First-principles data

HgUI6 (P-1)
functional: r2SCAN+rVV10
calculated band gap: 1.0 eV

Mg3Si4O10(OH)2 (P-1)
functional: r2SCAN+rVV10
bulk modulus: 58 GPa
measured: bulk modulus = 35.5 GPa (talc, isothermal, Birch-Murnaghan fit, in situ P-V-T diffraction)

MnGa2Br4Cl4 (C2/m)
functional: r2SCAN+U+rVV10
electron density of states mass: 0.56 m_e
effective density of conduction states at 300 K: 1e+19 per cm³
distance to the next conduction band of its spin: 0.47 eV
hole mass: 4.8 m_e
hole density of states mass: 5.7 m_e
effective density of valence states at 300 K: 3.4e+20 per cm³

PdAu6Al (Amm2)
functional: r²SCAN
absorption of a small sphere in water (400 to 700 nm): 24 μm²/μm³
absorption of a small sphere in water (700 to 1350 nm): 2.9 μm²/μm³

IrSi3P2 (P1)
functional: r²SCAN
shear modulus: 95.8 GPa
Young's modulus: 235 GPa
Poisson ratio: 0.22
density: 5.61 g/cm³
hydrostatic bulk modulus: 140 GPa
universal anisotropy index: 0.72

Y2TiPt4Si3 (P-4m2)
functional: r²SCAN
electrons per atom (filled shells, Y 4d): 2.1
band centre from the Fermi level (filled shells, Y 4d): -2.75 eV
electrons per atom (filled shells, Ti 3d): 2.9
band centre from the Fermi level (filled shells, Ti 3d): -2.24 eV
electrons per atom (filled shells, Pt 5d): 8.9
band centre from the Fermi level (filled shells, Pt 5d): -4.41 eV

Sc3Mg (P6_3/mmc)
functional: r²SCAN
states at the Fermi level per eV per atom of its element (Sc 3d): 1.36

Mn2CoNi9 (P4/mmm)
functional: r²SCAN
shear modulus: 96.9 GPa
Young's modulus: 249 GPa
Poisson ratio: 0.28
density: 8.76 g/cm³
hydrostatic bulk modulus: 190 GPa
universal anisotropy index: 1.2